Computed values

| crystal | case | functional | remark | result |
|---|---|---|---|---|
| extra aluminum atom in a low-density model of amorphous SiO2 | average of the lowest-energy sites of the cells | r²SCAN | not checked against measurements; the glass is a bond-switching model; charge or spin leaves the guest in some cells | ε(2+/+) − Ev 1.40 eV |
| Bi on S's site in free-standing monolayer 1T-HfS2 | - | HSE06 | such values missed their lab check | ε(2+/+) − Ev 0.77 eV; Ec − ε(2+/+) 1.41 eV; (+2/+1) transition level referenced to vacuum -6.29 eV; ε(+/0) − Ev 1.39 eV; Ec − ε(+/0) 0.79 eV; (+1/0) transition level referenced to vacuum -5.67 eV |